First-principles data

formula  symmetry  case  theory  mean density of states in a window of roughly ±0.4 eV centred on E_F [states/eV per atom]
In3S4  Fd-3m, cubic  substitutional nickel impurity at the indium site (Ni_In) (4-fold site), 8.33% Ni  vdW-DF3-opt2  0.212